Calculated properties

[r²SCAN] Heusler LiNi₂Sn(311) surface, spin-restricted: surface energy σ = 1.4 J/m²